First-principles data

With LAK on r²SCAN geometries, we obtain for a Ga atom (bonded to 5 O and 1 H; to 5 O without the defect; 1.90 Å from the defect) at an O vacancy holding one H (charge -1; as H on metal; the missing O was bonded to 1 In, 1 Ga and 1 Zn; nearest metals In at 1.6 Å, Ga at 1.7 Å, Zn at 2.5 Å, Zn at 2.7 Å and Ga at 3.7 Å) in amorphous form of InGaZnO₄ (remark: such values missed their lab check; a learned potential made the glass; metals trap two of the electrons, and in HSE06 such forms are almost never as stable as charge +1) a NQCC C_Q for Ga-71 of -11.9 MHz.